Task: estimate the RPBE on rescaled r2SCAN geometries result for the In_Cu–Pt_Cu defect pair in cubic copper (Cu) [Fm-3m, #225] (108-site supercell, 3.56 Å apart, on lattice sites 3.57 Å apart, sharing 4 host neighbours) (remark: the same calculation in r2SCAN missed its lab check on indium's pairs in Cu and Ag).
Answer: binding energy of the complex (positive if association is favoured) 0.034 eV